Calculated properties

- wurtzite AlN with La on 33.3% of the cation sites, (0001) film at -1% biaxial strain, one quasi-random Al32La16N48 cell, single domain: PBEsol (remark: not checked against measurements) piezoelectric coefficient e33 1.11 C m⁻², piezoelectric coefficient e31 -0.89 C m⁻², piezoelectric coefficient e15 -0.89 C m⁻², effective piezoelectric stress coefficient e31,f of a clamped film -1.37 C m⁻²
- o-HfO2 (Pca2₁, polar) with 1.56% of O sites vacant and uncompensated, single-domain (111)-oriented film, -2% biaxial strain, Hf32O63 supercell, axis 1 along the long axis, axis 3 along the polarization referenced to fluorite: r2SCAN+rVV10 (remark: not checked against measurements) piezoelectric coefficient e33 -1.89 C m⁻², piezoelectric coefficient e31 -1.16 C m⁻², piezoelectric coefficient e32 -1.52 C m⁻², piezoelectric coefficient e15 -0.11 C m⁻², piezoelectric coefficient e24 0.69 C m⁻²
- wurtzite AlN alloyed with La at 4.17% of the cation sites, single-domain, fully relaxed Al46La2N48 supercell, one special quasi-random structure: PBEsol (remark: not checked against measurements) piezoelectric coefficient e33 1.64 C m⁻², piezoelectric coefficient e31 -0.62 C m⁻², piezoelectric coefficient e15 -0.45 C m⁻², effective piezoelectric stress coefficient e31,f of a clamped film -1.15 C m⁻²
- polar orthorhombic (Pca21) ZrO2 with Mg on 3.12% of the cation sites and compensating vacancies on 1.56% of the O sites, (111) film at +1% biaxial strain, one quasi-random Zr31MgO63 cell, single domain, axis 1 the long one and 3 along the polarization as counted from fluorite: LDA (remark: not checked against measurements) piezoelectric coefficient e33 -1.44 C m⁻², piezoelectric coefficient e31 -1.10 C m⁻², piezoelectric coefficient e32 -1.64 C m⁻², piezoelectric coefficient e15 -0.18 C m⁻², piezoelectric coefficient e24 0.81 C m⁻²
- Hf0.5Zr0.5O2:Sn (Pca2₁, Sn on 6.25% of cation sites), (001)-oriented film, ε = 0% (biaxial), one Hf15Zr15Sn2O64 special quasirandom structure, monodomain, x1 along the long cell axis, x3 along P referenced to fluorite: r2SCAN (remark: not checked against measurements) piezoelectric coefficient e33 -1.82 C m⁻², piezoelectric coefficient e31 -2.73 C m⁻², piezoelectric coefficient e32 -1.94 C m⁻², piezoelectric coefficient e15 -0.43 C m⁻², piezoelectric coefficient e24 0.56 C m⁻²
- (Zn, Hf)-codoped w-AlN with Zn on 16.7% and Hf on 16.7% of cation sites, (0001) growth plane, -3% biaxial strain, one quasi-random Al32Zn8Hf8N48 simulation cell, free of domain walls: r2SCAN+rVV10 (remark: not checked against measurements) piezoelectric coefficient e33 1.40 C m⁻², piezoelectric coefficient e31 -0.77 C m⁻², piezoelectric coefficient e15 -0.55 C m⁻², effective piezoelectric stress coefficient e31,f of a clamped film -1.31 C m⁻²
- wurtzite GaN alloyed with Lu at 33.3% of the cation sites, (0001) growth plane, 0% biaxial strain, one quasi-random Ga32Lu16N48 simulation cell, free of domain walls: r2SCAN+rVV10 (remark: not checked against measurements) piezoelectric coefficient e33 1.75 C m⁻², piezoelectric coefficient e31 -0.58 C m⁻², piezoelectric coefficient e15 -0.29 C m⁻², effective piezoelectric stress coefficient e31,f of a clamped film -1.53 C m⁻²
- polar orthorhombic (Pca21) ZrO2 with Sr on 3.12% of the cation sites and Mo on 3.12% of the cation sites, unstressed, one Zr30SrMoO64 special quasi-random structure, single-domain, long axis labelled 1, positive 3 along the polarization relative to the fluorite parent phase: r2SCAN+rVV10 (remark: not checked against measurements) piezoelectric coefficient e33 -1.99 C m⁻², piezoelectric coefficient e31 -2.57 C m⁻², piezoelectric coefficient e32 -2.18 C m⁻², piezoelectric coefficient e15 -0.32 C m⁻², piezoelectric coefficient e24 0.81 C m⁻²
- polar orthorhombic (Pca21) Hf0.5Zr0.5O2 with Sr on 6.25% of the cation sites and compensating vacancies on 3.12% of the O sites, (111) film at +2% biaxial strain, one quasi-random Hf15Zr15Sr2O62 cell, single domain, axis 1 the long one and 3 along the polarization as counted from fluorite: r2SCAN (remark: not checked against measurements; the polar phase is strongly distorted) piezoelectric coefficient e33 -1.67 C m⁻², piezoelectric coefficient e31 -2.22 C m⁻², piezoelectric coefficient e32 -2.27 C m⁻², piezoelectric coefficient e15 -0.46 C m⁻², piezoelectric coefficient e24 0.48 C m⁻²
- wurtzite-type Zn0.67Mg0.33O containing Sn at 2.08% of cation sites and charge-balancing cation vacancies at 2.08% of cation sites, single-domain, fully relaxed Zn30Mg16SnO48 supercell, one special quasi-random structure: r2SCAN+rVV10 (remark: not checked against measurements; linear only in small strains; functionals disagree widely) piezoelectric coefficient e33 2.40 C m⁻²
- HfO2 (polar orthorhombic Pca2₁) doped with Al on 12.5% of the cation sublattice and charge-balanced by vacancies on 3.12% of O sites, (001)-oriented film, ε = -2% (biaxial), one Hf28Al4O62 special quasirandom structure, monodomain, x1 along the long cell axis, x3 along P referenced to fluorite: r2SCAN (remark: not checked against measurements; a more distorted form of the stress-free polar phase is lower) piezoelectric coefficient e33 -1.62 C m⁻², piezoelectric coefficient e31 -1.61 C m⁻², piezoelectric coefficient e32 -1.59 C m⁻², piezoelectric coefficient e15 -0.12 C m⁻², piezoelectric coefficient e24 0.53 C m⁻²
- wurtzite GaN alloyed with Y at 8.33% of the cation sites, (0001) growth plane, +1% biaxial strain, one quasi-random Ga44Y4N48 simulation cell, free of domain walls: r2SCAN (remark: not checked against measurements) piezoelectric coefficient e33 1.21 C m⁻², piezoelectric coefficient e31 -0.39 C m⁻², piezoelectric coefficient e15 -0.23 C m⁻², effective piezoelectric stress coefficient e31,f of a clamped film -0.78 C m⁻²